Q: What does HSE06 hybrid DFT give for a calcium substitutional on gallium adjacent to a fluorine substitutional on nitrogen in gallium nitride (charge 0, spin 1/2, about C1 symmetry, nucleus: F with 2 Ga at 1.96 to 1.98 Å and 1 Ca at 2.18 Å, part of the defect, 2.65 Å from the atom with the most spin) (remark: this charge is never the stable one; in a test radical the isotropic part was over 25% off the all-electron value)?
A: The a_iso(¹⁹F) is 837 MHz and the anisotropic ¹⁹F hyperfine constant b (A∥ = a + 2b) is 80.2 MHz.

Task: estimate the DD-PBE0 on HSE06 geometries result for a fluorine substitutional on oxygen adjacent to a lanthanum substitutional on zirconium in zircon-type ZrSiO4 (charge -1, spin 1/2, about Cs symmetry, nucleus: F with 1 Si at 1.65 Å, 1 Zr at 2.38 Å and 1 La at 2.54 Å, part of the defect, 2.38 Å from the atom with the most spin) (remark: this charge is never the stable one).
Answer: a_iso(¹⁹F) -9.47 MHz, anisotropic ¹⁹F hyperfine constant b (A∥ = a + 2b) 11.6 MHz and spin density integrated over the atom's Voronoi cell 0.034 electrons

Task: estimate the HSE06 hybrid DFT result for F on O's site next to N on O's site in rutile GeO2 (P42/mnm) (charge +1, spin 1/2, about C2v symmetry, nucleus: F with 3 Ge at 2.01 to 2.07 Å, part of the defect, 2.46 Å from the atom with the most spin) (remark: in a test radical the isotropic part was over 25% off the all-electron value).
Answer: a_iso(¹⁹F) -32.9 MHz and anisotropic ¹⁹F hyperfine constant b (A∥ = a + 2b) 3.36 MHz

Task: estimate the DD-PBE0 on HSE06 geometries result for a carbon substitutional on oxygen adjacent to a fluorine substitutional on oxygen in o-hafnium oxide (Pca21) (charge +2, spin 1/2, on the O site with 3 Hf at a mean 2.10 Å and the O site with 3 Hf at a mean 2.10 Å, about C1 symmetry, nucleus: F with 3 Hf at 2.15 to 2.43 Å, part of the defect, 2.76 Å from the atom with the most spin) (remark: the electron may be partly the host's own).
Answer: a_iso(¹⁹F) 60.8 MHz, anisotropic ¹⁹F hyperfine constant b (A∥ = a + 2b) 18.3 MHz and spin density integrated over the atom's Voronoi cell 0.018 electrons

Task: estimate the r2SCAN on HSE06 geometries result for a fluorine substitutional on oxygen adjacent to a titanium substitutional on magnesium in magnesium oxide (charge 0, spin 3/2, about Cs symmetry, nucleus: F with 3 Mg at 2.00 to 2.04 Å and 1 Ti at 2.28 Å, part of the defect, 2.28 Å from the atom with the most spin) (remark: in a test radical the isotropic part was over 25% off the all-electron value).
Answer: a_iso(¹⁹F) 228 MHz and anisotropic ¹⁹F hyperfine constant b (A∥ = a + 2b) -12.6 MHz

Q: What does HSE06 hybrid DFT give for a calcium substitutional on aluminum adjacent to a fluorine substitutional on oxygen in sapphire (alumina) (charge +1, spin 1/2, about C1 symmetry, nucleus: F with 2 Al at 1.83 to 1.99 Å and 1 Ca at 2.10 Å, part of the defect, 5.73 Å from the atom with the most spin) (remark: in a test radical the isotropic part was over 25% off the all-electron value)?
A: The a_iso(¹⁹F) is -0.81 MHz and the anisotropic ¹⁹F hyperfine constant b (A∥ = a + 2b) is 0.88 MHz.

Task: estimate the r2SCAN on HSE06 geometries result for a vacancy of Ge next to interstitial F in diamond-cubic Ge (Fd-3m) (at the measured lattice, charge -1, spin 1, about Cs symmetry, nucleus: F with 1 Ge at 1.81 Å, part of the defect, 2.73 Å from the atom with the most spin) (remark: the ground state is unsure; probably depends on the cell's size; in a test radical the isotropic part was over 25% off the all-electron value).
Answer: a_iso(¹⁹F) 77.5 MHz and anisotropic ¹⁹F hyperfine constant b (A∥ = a + 2b) -8.62 MHz

Task: estimate the PBEsol on HSE06 geometries result for F on O's site next to P on Si's site in Si2N2O (Cmc21) (charge +1, spin 1/2, about C1 symmetry, nucleus: F with 1 Si at 1.60 Å, part of the defect, 2.86 Å from the atom with the most spin) (remark: in a test radical the isotropic part was over 25% off the all-electron value).
Answer: a_iso(¹⁹F) 9.67 MHz and anisotropic ¹⁹F hyperfine constant b (A∥ = a + 2b) 1.28 MHz

Q: What does r2SCAN on HSE06 geometries give for a tungsten substitutional on indium adjacent to interstitial fluorine in monoclinic IGZO (P2/m) (Ga and Zn ordered in rows, charge +1, spin 1/2, on the In site with 6 O at a mean 2.19 Å, about Cs symmetry, nucleus: F with 2 In at 2.19 Å, 3 O at 2.21 to 2.46 Å and 1 Ga at 2.33 Å, part of the defect, 3.52 Å from the atom with the most spin) (remark: sensitive to the k-mesh; rough, as it's sensitive to the k-mesh; in a test radical the isotropic part was over 25% off the all-electron value)?
A: The a_iso(¹⁹F) is -4.97 MHz and the anisotropic ¹⁹F hyperfine constant b (A∥ = a + 2b) is -2.85 MHz.

Q: What does DD-PBE0 on HSE06 geometries give for vanadium (V, which isn't a vacancy) on Si's site next to interstitial F in 4H-SiC (P63mc) (4H polytype, charge -2, spin 1, on the hexagonal site of Si, about Cs symmetry, nucleus: F with 2 Si at 1.86 Å and 1 V at 1.92 Å, part of the defect, 1.92 Å from the atom with the most spin)?
A: The a_iso(¹⁹F) is -3.11 MHz, the anisotropic ¹⁹F hyperfine constant b (A∥ = a + 2b) is 5.94 MHz and the spin density integrated over the atom's Voronoi cell is 0.036 electrons.

Q: What does DD-PBE0 on HSE06 geometries give for F on O's site next to Ta on Hf's site in HfZrO4 (Pc) (polar orthorhombic phase, Hf and Zr in alternate (001) planes, charge -1, spin 1/2, on the O site with 2 Hf and 2 Zr at a mean 2.19 Å, about C1 symmetry, nucleus: F with 2 Zr at 2.16 to 2.33 Å, 1 Hf at 2.21 Å and 1 O at 2.47 Å, part of the defect, 3.08 Å from the atom with the most spin) (remark: this charge is never the stable one)?
A: The a_iso(¹⁹F) is 17.5 MHz, the anisotropic ¹⁹F hyperfine constant b (A∥ = a + 2b) is 3.56 MHz and the spin density integrated over the atom's Voronoi cell is 0.005 electrons.

Q: What does DD-PBE0 on HSE06 geometries give for a fluorine substitutional on oxygen adjacent to an oxygen-site vacancy in bixbyite yttrium oxide (charge 0, spin 1/2, about C1 symmetry, nucleus: F with 4 Y at 2.33 to 2.58 Å, part of the defect, 2.58 Å from the atom with the most spin)?
A: The a_iso(¹⁹F) is 74.3 MHz, the anisotropic ¹⁹F hyperfine constant b (A∥ = a + 2b) is 10.2 MHz and the spin density integrated over the atom's Voronoi cell is 0.048 electrons.